First-principles data

crystal	space group	system	theory	remark	result
GaCu6Sb	No. 25	sheared by +6.75% between the [001] and [100] axes	PBEsol+D3	-	density of states within about 0.2 eV of the Fermi level 0.270 states/eV per atom
AlY3N	No. 221	-	DFT-PBEsol	-	density of states within about 0.2 eV of the Fermi level 0.383 states/eV per atom
CrZr6Sb2	No. 189	-1.5% uniaxial deformation along [1-100], cell otherwise fixed	DFT (LDA)	-	density of states within about 0.2 eV of the Fermi level 0.908 states/eV per atom
SrCuMnGe2	I-4m2	+2% uniaxial strain along [001]	HSEsol	-	density of states within about 0.2 eV of the Fermi level 0.219 states/eV per atom; spin polarisation near the Fermi level 28.14 %; largest spin moment on one atom 4.198 μB
Al4Pt2Ir	No. 12	-	MS0	-	density of states within about 0.2 eV of the Fermi level 0.322 states/eV per atom
rocksalt NpP	-	-	LDA (VWN)	doubtful: the average over energy may be far from the value at the Fermi level itself, and can even change the other way	density of states within about 0.2 eV of the Fermi level 3.506 states/eV per atom
HgPbSeTe	No. 10	-	vdW-DF2	-	density of states within about 0.2 eV of the Fermi level 0.247 states/eV per atom
Sb2Se5	No. 12	-	rev-vdW-DF2	-	density of states within about 0.2 eV of the Fermi level 0.067 states/eV per atom